Relaxed structures from a DFT study of these cases:
- HfCl4 adsorbed on a full inhibitor layer of octylphosphonic acid (bound by OctPO3H2 + OH* → PC8H17O3* + H* + H2O; 5.0 per nm²) on amorphous HfO2 with 6.7 OH per nm²
- the reaction [C8H17O3P]* + HfCl4 → Cl* + [C8H17O3P]HfCl3* at a full inhibitor layer of octylphosphonic acid (bound by OctPO3H2 + OH* → PC8H17O3* + H* + H2O; 5.0 per nm²) on amorphous HfO2 with 6.7 OH per nm²
- the reaction HfCl4 → HfCl3* + Cl* at a full inhibitor layer of octylphosphonic acid (bound by OctPO3H2 + OH* → PC8H17O3* + H* + H2O; 5.0 per nm²) on amorphous HfO2 with 6.7 OH per nm²
- the reaction O-H* + HfCl4 → O-HfCl3* + HCl at a full inhibitor layer of octylphosphonic acid (bound by OctPO3H2 + OH* → PC8H17O3* + H* + H2O; 5.0 per nm²) on amorphous HfO2 with 6.7 OH per nm²
- HfCl4 adsorbed on a full inhibitor layer of octylphosphonic acid (bound by OctPO3H2 + OH* → PC8H17O3* + H* + H2O; 5.0 per nm²), less one molecule per cell, on amorphous HfO2 with 6.7 OH per nm²
- the reaction O-H* + HfCl4 → O-HfCl3* + HCl at a full inhibitor layer of octylphosphonic acid (bound by OctPO3H2 + OH* → PC8H17O3* + H* + H2O; 5.0 per nm²), less one molecule per cell, on amorphous HfO2 with 6.7 OH per nm²
- the reaction [C8H17O3P]H* + HfCl4 → [C8H17O3P]HfCl3* + HCl at a full inhibitor layer of octylphosphonic acid (bound by OctPO3H2 + OH* → PC8H17O3* + H* + H2O; 5.0 per nm²), less one molecule per cell, on amorphous HfO2 with 6.7 OH per nm²

They can include metastable forms and reference structures, such as a clean host or a free molecule. Learned potentials proposed many of the starting structures, and made any amorphous part.

A slab (C48H116Hf28O75P6), relaxed in r2SCAN+rVV10 with the first 49 atoms held:
273
Lattice="11.0452 0 0 -0.3012 10.8186 0 0 0 37.5" pbc="T T F"
H 3.936 6.808 6
O 4.147 7.473 6.655
H 0.503 1.544 7.021
H 2.618 3.776 7.005
O 1.034 0.885 7.479
O 1.971 3.436 7.627
H 6.892 8.544 7.691
O 1.544 9.102 7.87
O 9.528 8.735 8.066
Hf 3.057 7.979 8.209
H 4.377 10.627 8.22
O 2.018 6.307 8.3
O 4.565 9.685 8.312
O 6.901 8.257 8.61
Hf -0.088 9.996 8.559
O 10.165 4.413 8.75
Hf 2.333 1.742 8.914
O 4.261 1.958 8.916
Hf 1.026 4.792 8.981
H 6.879 6.044 8.958
O 9.872 0.572 9.287
O 6.962 5.309 9.578
O 7.571 2.533 9.751
Hf 8.725 8.243 9.782
O 1.72 0.124 9.932
Hf 5.617 9.168 10.042
O 1.548 3.061 10.13
Hf 8.717 4.309 10.109
O 3.958 7.954 10.117
Hf 5.618 2.347 10.356
O 9.403 6.454 10.39
O 10.53 9.066 10.431
O 5.564 0.263 10.567
Hf 8.797 1.012 10.78
O 7.66 9.826 10.836
O 0.983 5.385 10.872
O 5.046 4.194 10.951
O 6.887 7.56 10.973
O 9.74 2.813 11.216
Hf 6.206 5.764 11.69
O 1.466 8.172 11.661
Hf 0.733 10.249 11.7
Hf -0.152 6.857 11.828
Hf 0.517 3.438 11.92
O 7.726 4.499 11.956
O 4.279 2.079 12.061
O 6.846 1.814 12.203
Hf 3.387 7.977 12.179
O 5.192 9.052 12.168
O 9.932 0.213 12.268
O 1.005 1.487 12.414
O 4.197 6.097 12.371
O 2.765 10.09 12.537
O 10.282 5.022 12.552
Hf 3.994 3.954 12.731
O 9.394 8.104 12.708
Hf 7.373 8.676 12.721
Hf 5.285 0.361 12.751
O 2.091 3.962 13.207
O 6.792 6.861 13.415
O 6.763 10.412 13.483
Hf 7.366 3.119 13.649
O 0.411 9.93 13.698
O 5.625 4.27 13.865
O 0.307 6.858 13.943
Hf 10.681 1.106 13.957
O -0.071 3.171 14.196
O 2.95 7.996 14.297
O 8.758 1.786 14.36
O 4.236 0.138 14.522
Hf 10.138 5.137 14.533
O 6.244 1.592 14.625
O 8.148 4.84 14.612
Hf 10.106 8.521 14.636
Hf 2.238 9.846 14.631
O 7.932 8.726 14.815
H 4.635 7.18 14.997
O 1.485 1.218 15.218
O 3.843 2.929 15.208
Hf 7.828 0.135 15.272
Hf 1.793 3.495 15.289
O 9.597 10.483 15.26
O 3.036 5.305 15.363
Hf 7.388 6.757 15.408
O 5.263 6.693 15.56
O 9.462 6.815 15.656
O 0.605 5.044 15.847
O 0.785 8.658 15.825
Hf 4.872 4.696 15.902
Hf 1.747 6.837 15.906
Hf 4.836 1.273 16.069
H 1.356 1.051 16.165
O 6.275 3.032 16.582
H 10.228 10.386 16.561
O 5.932 10.66 16.587
O 2.839 10.448 16.704
O 6.755 5.302 16.925
O 10.597 2.209 17.036
H 9.91 2.989 17.017
O 8.762 3.802 16.988
H 9.794 6.416 17.221
O 7.296 7.852 17.183
O 3.12 8.02 17.155
O 8.491 0.866 17.267
O 2.075 3.143 17.331
P 7.321 3.899 17.358
H 6.244 10.305 17.509
O 10.462 10.609 17.536
P 9.882 1.066 17.818
O 4.167 4.457 17.793
P 2.788 9.349 17.824
O 4.165 1.944 17.95
O 1.259 6.451 17.881
H 0.619 9.674 18.052
P 3.332 3.216 18.196
O 9.824 6.248 18.197
P 7.115 8.262 18.638
O 1.404 9.363 18.554
O 6.723 9.703 18.786
P 0.211 5.885 18.855
H 9.033 7.34 18.934
H 4.87 9.683 18.933
H 4.047 0.175 19.041
C 7.083 3.562 19.102
H 6.155 6.152 19.112
C 3.829 9.907 19.146
H 7.164 2.467 19.162
O 0.298 4.458 19.229
H 4.941 7.396 19.177
H 6.047 3.807 19.349
O 8.487 8.048 19.384
C 5.964 7.159 19.488
C 10.042 1.29 19.566
H 9.092 4.139 19.644
H 0.081 1.227 19.712
H 9.766 2.311 19.834
C 3.102 3.443 19.948
H 9.163 10.061 19.874
C 8.08 4.23 20.046
H 0.162 7.974 20.028
H 2.744 4.469 20.065
H 7.887 5.306 20.089
H 8.248 0.379 20.347
H 4.133 3.422 20.327
C 0.13 6.922 20.324
C 9.327 0.205 20.365
H 2.415 1.45 20.477
H 1.191 2.73 20.539
C 3.511 9.564 20.602
C 2.233 2.495 20.758
H 10.185 6.737 20.756
H 3.689 8.504 20.81
H 2.455 9.753 20.821
H 2.186 6.815 20.963
C 6.142 7.202 21.009
H 7.202 7.064 21.242
H 5.445 10.302 21.184
H 4.469 0.666 21.304
H 5.524 5.163 21.297
H 8.178 2.57 21.424
C 1.188 6.618 21.371
H 5.888 8.195 21.392
C 8.037 3.657 21.46
C 4.401 10.429 21.497
H 1.154 5.55 21.618
H 4.268 6.322 21.66
C 9.825 0.083 21.794
C 5.345 6.14 21.761
H 10.611 10.755 21.79
H 7.047 3.813 21.905
H 10.095 4.084 21.924
H 9.132 8.801 22.025
C 2.511 2.684 22.245
H 9.646 1.015 22.345
C 9.102 4.287 22.35
H 8.986 5.38 22.321
H 1.034 8.509 22.393
H 7.77 9.824 22.411
H 3.564 2.451 22.451
H 2.39 3.746 22.497
C 8.859 9.741 22.521
C 0.977 7.439 22.636
H 1.695 0.792 22.864
H 0.576 2.133 23.004
H -0.043 7.268 23.007
C 4.283 10.153 22.989
C 1.625 1.849 23.153
C 5.73 6.08 23.235
H 4.511 9.097 23.184
H 6.817 5.948 23.314
H 3.247 10.305 23.319
H 2.994 7.263 23.353
H 6.549 0.07 23.452
H 5.287 1.266 23.644
H 5.252 4.005 23.574
H 5.519 7.049 23.706
C 1.976 7.108 23.731
C 5.523 0.207 23.816
C 9.051 3.832 23.802
H 9.225 2.749 23.862
C 5.032 4.981 24.027
H 3.947 5.109 23.952
H 1.9 6.04 23.974
C 9.215 9.676 23.997
H 10.293 9.508 24.11
H 8.039 3.994 24.195
H 0.027 4.374 24.304
H 8.643 7.622 24.295
H 9.016 10.652 24.459
C 1.988 1.994 24.622
H 9.899 5.646 24.581
H 7.369 8.774 24.624
C 10.057 4.564 24.68
H 3.039 1.716 24.763
C 8.446 8.602 24.751
H 1.83 8.99 24.755
H 1.919 3.052 24.91
C 1.787 7.922 25.001
H 1.223 0.099 25.297
C 5.186 10.739 25.31
H 0.058 1.398 25.357
H 0.783 7.74 25.403
C 1.113 1.161 25.546
C 5.435 4.96 25.496
H 5.33 9.663 25.48
H 6.499 4.702 25.581
H 4.492 0.155 25.711
H 7.535 0.423 25.698
H 3.828 7.812 25.653
H 6.433 1.763 25.899
H 4.636 2.999 25.891
H 5.341 5.969 25.914
C 6.548 0.69 26.089
C 2.829 7.611 26.063
C 9.987 4.19 26.155
C 8.774 8.546 26.237
H 10.182 3.119 26.271
C 4.615 3.997 26.344
H 3.564 4.308 26.325
H 2.809 6.538 26.292
H 9.844 8.339 26.363
H 8.966 4.35 26.52
H 8.113 6.507 26.555
H 0.948 4.846 26.651
H 8.609 9.534 26.68
H 10.748 6.059 26.949
H 6.884 7.718 26.893
C 1.42 1.365 27.023
C -0.078 4.989 27.004
C 7.953 7.502 26.977
H 2.669 9.474 27.12
H 2.46 1.074 27.218
H 1.358 2.433 27.262
C 2.649 8.402 27.351
C 6.495 0.419 27.585
H 0.216 10.33 27.691
H 10.492 0.906 27.788
H 6.132 3.546 27.825
C 5.106 3.922 27.783
H 1.653 8.197 27.762
H 6.355 10.177 27.796
C 0.481 0.578 27.925
H 5.521 0.692 27.999
H 8.202 7.46 28.04
H 4.712 8.281 27.998
H 7.257 0.984 28.127
H -0.114 4.694 28.054
H 5.1 4.911 28.248
H 4.484 3.261 28.39
C 3.712 8.075 28.389
H 3.676 7.018 28.662
H 0.732 0.698 28.981
H 3.586 8.661 29.302

A slab (C48H116Hf28O75P6), relaxed in r2SCAN+rVV10 with the first 49 atoms held:
273
Lattice="11.0452 0 0 -0.3012 10.8186 0 0 0 37.5" pbc="T T F"
H 3.936 6.808 6
O 4.147 7.473 6.655
H 0.503 1.544 7.021
H 2.618 3.776 7.005
O 1.034 0.885 7.479
O 1.971 3.436 7.627
H 6.892 8.544 7.691
O 1.544 9.102 7.87
O 9.528 8.735 8.066
Hf 3.057 7.979 8.209
H 4.377 10.627 8.22
O 2.018 6.307 8.3
O 4.565 9.685 8.312
O 6.901 8.257 8.61
Hf -0.088 9.996 8.559
O 10.165 4.413 8.75
Hf 2.333 1.742 8.914
O 4.261 1.958 8.916
Hf 1.026 4.792 8.981
H 6.879 6.044 8.958
O 9.872 0.572 9.287
O 6.962 5.309 9.578
O 7.571 2.533 9.751
Hf 8.725 8.243 9.782
O 1.72 0.124 9.932
Hf 5.617 9.168 10.042
O 1.548 3.061 10.13
Hf 8.717 4.309 10.109
O 3.958 7.954 10.117
Hf 5.618 2.347 10.356
O 9.403 6.454 10.39
O 10.53 9.066 10.431
O 5.564 0.263 10.567
Hf 8.797 1.012 10.78
O 7.66 9.826 10.836
O 0.983 5.385 10.872
O 5.046 4.194 10.951
O 6.887 7.56 10.973
O 9.74 2.813 11.216
Hf 6.206 5.764 11.69
O 1.466 8.172 11.661
Hf 0.733 10.249 11.7
Hf -0.152 6.857 11.828
Hf 0.517 3.438 11.92
O 7.726 4.499 11.956
O 4.279 2.079 12.061
O 6.846 1.814 12.203
Hf 3.387 7.977 12.179
O 5.192 9.052 12.168
O 9.957 0.199 12.245
O 1.025 1.486 12.416
O 4.208 6.104 12.376
O 2.773 10.087 12.53
O 10.28 5.034 12.563
Hf 5.29 0.357 12.73
Hf 4.011 3.95 12.735
O 9.404 8.114 12.715
Hf 7.376 8.673 12.73
O 2.101 3.976 13.175
O 6.838 6.843 13.427
O 6.757 10.42 13.477
Hf 7.377 3.122 13.655
O 0.418 9.935 13.7
Hf 10.684 1.089 13.947
O 5.632 4.283 13.874
O 0.348 6.866 13.962
O -0.065 3.151 14.169
O 8.777 1.775 14.288
O 2.941 8.011 14.293
O 4.227 0.196 14.492
Hf 10.121 5.142 14.541
Hf 2.249 9.868 14.62
O 6.287 1.618 14.669
O 8.152 4.764 14.719
Hf 10.092 8.547 14.65
O 7.918 8.752 14.825
H 4.627 7.186 14.98
O 3.854 2.929 15.18
Hf 1.801 3.475 15.224
Hf 7.845 0.156 15.264
O 1.44 1.218 15.271
O 3.026 5.31 15.335
O 9.605 10.503 15.295
Hf 7.397 6.767 15.447
O 5.255 6.703 15.544
O 9.441 6.828 15.57
O 0.604 4.994 15.803
Hf 1.697 6.819 15.816
O 0.778 8.686 15.843
Hf 4.851 4.71 15.903
Hf 4.851 1.275 16.067
H 1.277 1.088 16.221
O 6.239 3.062 16.644
O 5.94 10.648 16.589
O 2.946 10.394 16.66
H 9.974 10.301 16.804
O 6.67 5.344 16.98
O 8.455 1.116 17.112
O 7.304 7.891 17.205
O 3.101 7.953 17.151
O 2.051 3.09 17.253
O 8.676 3.876 17.375
P 7.192 3.949 17.509
H 6.242 10.319 17.504
O 10.782 2.006 17.716
H 0.671 9.176 17.704
O 4.079 4.434 17.796
O 1.108 6.433 17.772
P 2.792 9.305 17.774
O 10 10.412 17.802
O 4.131 1.91 17.937
P 9.641 0.999 18.042
H 9.29 5.179 17.953
H 10.881 2.921 18.15
P 3.272 3.168 18.163
O 9.719 6.023 18.327
O 1.344 9.381 18.379
P 7.111 8.275 18.667
P 0.18 5.718 18.757
O 6.789 9.731 18.852
O 0.287 4.241 18.952
H 8.937 7.19 19.009
H 4.889 7.429 19.037
H 3.9 0.122 19.145
H 6.106 6.193 19.104
H 4.778 9.667 19.088
H 6.601 2.55 19.246
C 6.723 3.641 19.218
C 3.711 9.853 19.202
H 5.725 4.052 19.368
C 5.881 7.206 19.441
O 8.44 7.933 19.451
H 8.096 1.047 19.763
C 9.188 1.07 19.766
C 2.935 3.296 19.915
H 8.713 3.867 20.046
H 2.566 4.31 20.089
H 0.139 7.663 20.115
H 9.318 9.796 20.074
H 9.512 2.034 20.165
H 0.998 2.418 20.169
H 2.311 1.259 20.327
C 7.679 4.089 20.322
C 0.468 6.63 20.275
H 1.561 6.682 20.345
H 3.931 3.233 20.374
H 7.635 5.176 20.443
C 2.003 2.282 20.569
C 3.189 9.362 20.553
H 2.103 9.479 20.598
C 9.392 10.727 20.63
H 3.386 8.293 20.668
H 10.748 0.053 20.879
C 5.922 7.268 20.97
H 5.14 5.276 21.177
H 6.949 7.08 21.302
H 5.683 8.277 21.316
H 7.31 2.32 21.49
H 3.95 6.518 21.466
H 3.845 0.369 21.634
C 7.315 3.406 21.637
H 0.077 4.962 21.575
C -0.105 6.043 21.555
H 9.852 6.172 21.577
C 5.001 6.257 21.644
H 4.909 10.099 21.648
H 7.486 10.55 21.561
C 3.814 10.128 21.714
H 6.284 3.669 21.905
C 8.534 10.62 21.883
C 1.991 2.479 22.082
H 8.823 8.51 22.178
H 1.737 3.524 22.306
H 1.257 0.515 22.544
H 8.912 0.725 22.474
H 0.006 1.738 22.45
H 3.005 2.33 22.479
H 9.253 3.429 22.59
H 1.619 6.645 22.679
C 1.027 1.555 22.809
C 8.224 3.745 22.809
C 0.526 6.694 22.779
H 0.278 7.762 22.793
C 8.842 9.428 22.778
H 8.269 4.834 22.939
C 5.249 6.139 23.143
H 3.635 8.532 23.145
H 2.262 9.61 23.11
C 3.359 9.59 23.064
H 9.856 9.518 23.185
H 6.29 5.838 23.313
H 4.47 4.152 23.387
H 6.833 9.2 23.487
H 3.278 5.411 23.62
H 5.146 7.126 23.613
C 4.323 5.147 23.829
C 7.835 9.332 23.917
H 7.791 2.006 24.006
C 7.745 3.099 24.104
H 0.377 4.986 24.071
C 0.118 6.054 24.095
H 3.959 0.598 24.157
H 6.684 3.338 24.247
H 10.074 6.096 24.204
H 5.02 10.319 24.229
C 1.066 1.703 24.324
C 3.924 10.356 24.252
H 8.051 7.249 24.422
H 7.806 10.293 24.45
H 0.772 2.723 24.602
H 10.182 0.826 24.734
H 2.098 1.584 24.674
H 0.167 10.504 24.748
C 8.09 8.223 24.927
C 0.181 0.701 25.051
H 9.586 3.334 25.209
H 1.866 6.672 25.189
C 8.515 3.535 25.342
C 4.523 5.059 25.336
C 0.774 6.704 25.304
H 0.509 7.77 25.332
H 9.105 8.319 25.333
H 3.949 3.003 25.516
H 8.43 4.624 25.453
H 5.583 4.876 25.557
H 2.331 9.824 25.6
C 3.429 9.824 25.59
H 2.625 4.13 25.708
H 6.072 8.12 25.658
H 3.726 8.771 25.693
H 4.283 6.026 25.797
C 3.677 3.963 25.971
C 7.082 8.243 26.07
H 8.219 1.778 26.54
H 7.097 9.234 26.539
C 0.27 0.812 26.567
C 8.023 2.854 26.614
H 0.643 4.98 26.584
C 0.385 6.047 26.621
H 3.89 0.828 26.716
H 6.932 2.954 26.672
H 10.34 6.085 26.739
H 7.307 6.177 26.682
H 5.037 10.663 26.743
C 3.943 10.611 26.787
H 1.323 0.741 26.868
H 10.978 1.807 26.875
H 10.563 9.561 27.022
H 9.148 10.61 26.999
C 7.34 7.176 27.123
C 10.203 10.561 27.284
C 3.824 3.876 27.483
H 8.326 7.306 27.577
H 2.137 6.694 27.68
H 9.745 3.361 27.837
H 4.859 3.663 27.766
C 1.052 6.681 27.834
H 3.195 3.088 27.903
C 8.655 3.415 27.881
H 6.597 7.208 27.923
H 0.749 7.732 27.907
H 8.39 4.466 28.016
H 3.541 4.817 27.96
C 3.508 10.006 28.114
H 3.897 8.99 28.223
H 2.418 9.945 28.178
H 10.261 10.663 28.369
H 8.329 2.87 28.769
H 3.861 10.592 28.965
H 1.053 4.917 29.091
C 0.719 5.957 29.131
H 10.686 5.948 29.306
H 1.195 6.428 29.993

A slab (C48Cl4H116Hf29O75P6), relaxed in r2SCAN+rVV10 with the first 49 atoms held:
278
Lattice="11.0452 0 0 -0.3012 10.8186 0 0 0 40" pbc="T T F"
H 3.936 6.808 6
O 4.147 7.473 6.655
H 0.503 1.544 7.021
H 2.618 3.776 7.005
O 1.034 0.885 7.479
O 1.971 3.436 7.627
H 6.892 8.544 7.691
O 1.544 9.102 7.87
O 9.528 8.735 8.066
Hf 3.057 7.979 8.209
H 4.377 10.627 8.22
O 2.018 6.307 8.3
O 4.565 9.685 8.312
O 6.901 8.257 8.61
Hf -0.088 9.996 8.559
O 10.165 4.413 8.75
Hf 2.333 1.742 8.914
O 4.261 1.958 8.916
Hf 1.026 4.792 8.981
H 6.879 6.044 8.958
O 9.872 0.572 9.287
O 6.962 5.309 9.578
O 7.571 2.533 9.751
Hf 8.725 8.243 9.782
O 1.72 0.124 9.932
Hf 5.617 9.168 10.042
O 1.548 3.061 10.13
Hf 8.717 4.309 10.109
O 3.958 7.954 10.117
Hf 5.618 2.347 10.356
O 9.403 6.454 10.389
O 10.53 9.066 10.431
O 5.564 0.263 10.567
Hf 8.797 1.012 10.78
O 7.66 9.826 10.836
O 0.983 5.385 10.872
O 5.046 4.194 10.951
O 6.887 7.56 10.973
O 9.74 2.813 11.216
Hf 6.206 5.764 11.69
O 1.466 8.172 11.661
Hf 0.733 10.249 11.7
Hf -0.152 6.857 11.828
Hf 0.517 3.438 11.92
O 7.726 4.499 11.956
O 4.279 2.079 12.061
O 6.846 1.814 12.203
Hf 3.387 7.977 12.179
O 5.192 9.052 12.168
O 9.951 0.201 12.244
O 1.01 1.488 12.42
O 4.209 6.1 12.388
O 2.782 10.089 12.507
O 10.31 5.032 12.59
Hf 5.287 0.351 12.705
Hf 4.006 3.958 12.746
O 9.422 8.11 12.747
Hf 7.393 8.68 12.732
O 2.099 3.914 13.222
O 6.853 6.836 13.39
O 6.742 10.42 13.486
Hf 7.384 3.117 13.654
O 0.424 9.931 13.701
O 5.619 4.222 13.903
Hf 10.677 1.088 13.966
O 0.368 6.856 13.995
O 2.925 8.009 14.249
O 8.784 1.783 14.308
O -0.053 3.161 14.266
O 4.204 0.288 14.439
Hf 10.175 5.148 14.579
Hf 2.265 9.889 14.58
O 8.201 4.774 14.663
Hf 10.093 8.573 14.706
O 6.344 1.661 14.769
H 4.691 7.013 14.815
O 7.918 8.721 14.831
Hf 7.853 0.137 15.265
O 1.432 1.199 15.298
O 3.828 2.921 15.337
Hf 1.807 3.476 15.328
O 3.041 5.274 15.306
O 9.588 10.514 15.271
O 5.297 6.579 15.432
Hf 7.413 6.702 15.384
O 9.459 6.828 15.65
Hf 1.757 6.83 15.781
O 0.632 5.028 15.908
O 0.809 8.691 15.851
Hf 4.846 4.675 16.009
Hf 4.839 1.252 16.091
H 1.209 0.972 16.214
O 5.868 10.518 16.499
O 2.998 10.389 16.571
O 6.137 3.026 16.85
O 6.838 5.251 16.918
O 3.217 7.946 16.945
O 7.024 7.762 17.131
O 8.737 3.667 17.239
O 8.298 0.818 17.257
O 1.908 3.077 17.421
H 6.207 10.206 17.38
P 7.271 3.877 17.527
H 0.888 9.102 17.498
P 2.942 9.257 17.648
H 9.775 2.657 17.725
O 1.198 6.592 17.844
O 3.972 1.767 17.91
O 10.342 1.9 18.097
H 9.951 5.011 18.126
Cl 4.125 5.387 18.168
O 9.998 10.282 18.18
P 9.356 0.702 18.322
O 1.501 9.296 18.258
H 9.595 9.409 18.439
P 2.714 2.383 18.529
P 7.284 8.189 18.551
H 9.23 7.114 18.666
H 1.167 0.552 18.776
O 10.093 5.698 18.809
O 8.869 8.024 18.807
H 4.968 9.219 18.819
O 6.984 9.631 18.78
H 4.21 10.775 18.848
C 4.015 9.71 18.982
P 0.55 6.172 19.129
H 6.682 2.596 19.347
C 6.951 3.659 19.288
C 1.772 1.164 19.431
H 6.022 4.183 19.53
H 5.462 7.05 19.519
H 6.929 6.147 19.645
O 3.192 3.253 19.696
H 2.562 0.517 19.807
C 6.518 7.147 19.775
H -0.058 8.394 19.828
H 7.634 0.714 19.935
H 9.013 3.534 19.942
O 1.243 5.057 19.903
C 8.72 0.755 20.011
C 8.066 3.96 20.289
H 8.265 5.031 20.347
C 0.362 7.507 20.293
H 8.99 1.734 20.4
C 3.528 9.45 20.403
H 10.958 1.506 20.47
H 1.407 7.755 20.505
H 2.448 9.579 20.483
C 0.971 1.661 20.646
H 3.715 8.41 20.639
H 8.728 9.515 20.59
H 1.008 2.757 20.759
C 8.89 10.505 21.005
Hf 2.686 4.382 21.248
C 6.702 7.654 21.216
H 9.966 10.585 21.177
H 4.236 0.567 21.288
H 7.602 8.262 21.293
H 5.301 10.306 21.271
C 4.218 10.335 21.434
H 5.874 8.322 21.454
H 7.443 2.392 21.638
Cl 3.676 6.443 21.589
C 10.7 7.126 21.602
H 9.659 7.462 21.567
C 7.72 3.45 21.68
H 10.671 6.041 21.726
H 1.099 10.705 21.754
C 1.393 0.968 21.939
H 6.819 3.948 22.031
H 6.045 5.766 21.975
H 2.429 1.235 22.167
H 7.753 6.056 22.174
C 6.772 6.531 22.244
H 7.077 10.46 22.161
H 9.754 3.184 22.341
C 8.141 10.65 22.332
Cl 4.379 3.197 22.456
H 8.504 0.871 22.663
C 8.834 3.663 22.694
H 9.075 4.731 22.745
H 1.448 7.458 22.701
H 0.355 8.822 22.737
C 0.392 7.727 22.796
C 3.884 9.885 22.854
H 10.574 0.843 23.011
H 4.287 8.878 23.011
H 2.798 9.773 22.952
C 0.521 1.272 23.147
H 0.37 2.344 23.226
Cl 1.301 4.454 23.154
H 8.538 8.701 23.157
C 8.645 9.747 23.452
H 9.718 9.903 23.597
C 6.521 6.952 23.697
H 5.931 7.876 23.722
H 5.755 0.204 23.804
H 4.191 0.964 23.862
C 4.387 10.813 23.95
C 8.469 3.164 24.097
H 4.785 5.755 24.115
H 10.79 6.173 24.119
H 7.38 3.049 24.169
H 7.47 7.192 24.187
C -0.091 7.252 24.157
H 8.882 2.164 24.256
H 6.293 4.919 24.373
H 9.989 7.695 24.404
H 0.919 10.511 24.442
C 1.128 0.786 24.453
H 2.15 1.176 24.534
C 5.797 5.886 24.511
H 6.884 9.685 24.696
C 7.933 9.983 24.782
H 1.917 7.249 24.926
H 8.22 0.24 24.996
H 8.568 5.081 25.08
C 8.946 4.061 25.233
H 10.04 4.14 25.205
C 0.916 7.559 25.259
C 4.157 10.253 25.347
H 0.975 8.644 25.415
H 4.703 9.307 25.46
H 3.096 9.998 25.467
H 10.354 0.864 25.611
C 0.342 1.224 25.681
H 0.282 2.32 25.691
H 8.503 8.171 25.81
C 5.724 6.199 25.998
C 8.561 9.255 25.964
H 9.631 9.494 26.021
H 5.32 7.209 26.148
H 4.339 1.342 26.324
H 5.937 0.63 26.352
H 3.834 5.268 26.418
H 0.653 5.786 26.432
H 6.739 6.215 26.42
C 4.871 0.393 26.457
H 5.2 4.183 26.526
H 7.406 3.499 26.617
C 8.501 3.551 26.598
C 0.6 6.873 26.578
H 8.856 2.522 26.727
C 4.871 5.199 26.77
H 10.611 7.088 26.873
C 0.962 0.742 26.985
H 1.998 1.094 27.033
H 0.715 10.465 26.974
H 6.839 9.307 27.24
C 7.897 9.587 27.292
H 2.578 7.148 27.37
H 7.913 10.673 27.446
H 8.639 5.439 27.655
C 1.542 7.279 27.704
C 8.999 4.411 27.751
H 10.09 4.452 27.768
C 4.295 10.654 27.847
H 1.425 8.351 27.902
H 4.812 9.704 28.001
H 3.228 10.466 27.987
H 10.215 0.856 28.203
C 0.204 1.208 28.22
H 0.178 2.299 28.273
C 4.931 5.414 28.276
H 8.492 7.798 28.362
H 4.605 6.423 28.542
C 8.558 8.884 28.469
H 9.618 9.144 28.535
H 4.922 0.522 28.631
H 5.953 5.291 28.644
H 8.662 4.027 28.716
H 4.294 4.708 28.813
H 1.47 5.42 28.813
C 1.306 6.488 28.982
H 0.665 0.839 29.138
H 0.278 6.612 29.333
H 8.088 9.153 29.417
H 1.976 6.803 29.785
